* cubic La6Zn23Ge (space group #225): r²SCAN volume-normalized absorption cross section of a small nanosphere in water (400–700 nm) 13 μm²/μm³, volume-normalized absorption cross section of a small nanosphere in water (700–1350 nm) 3.9 μm²/μm³